formula  symmetry  case  theory  remark  highest zone-center phonon [cm-1]
InGaAl2Sb4  P-4m2  -  PET-OMAD-S (machine-learned potential)  without LO-TO splitting  321
CdHgZn2Se4  P3m1  +6.75% [11-20]/[1-100] shear strain  PET-OMAD-S (machine-learned potential)  without LO-TO splitting  223
Y2Sc2InN5  R3m  -  PBEsol  without LO-TO splitting  598
CdBi2Te2Se2  C2  -  r²SCAN  without LO-TO splitting  162
Lu2S2Te  Immm  -  PBEsol  without LO-TO splitting  318
Hf2TiS4Se2  Cm  -  SevenNet-0+D3(BJ) (machine-learned potential)  without LO-TO splitting  322
Ga2AlP2As  I-4m2  -  PET-OMat-S (machine-learned potential)  without LO-TO splitting  423
Mg2AsI  R3m  -  PBEsol  without LO-TO splitting  279
AgAl4  I4/mmm  -  PBEsol  without LO-TO splitting  308
CoGe2  Cmce  (001) biaxial strain, ε = -0.75%  r²SCAN  without LO-TO splitting  301
Zn3SnSeTe3  P4/mmm  -  HSE06  without LO-TO splitting  168
SrCuBi  P-6m2  -  PET-OMat-S (machine-learned potential)  without LO-TO splitting  156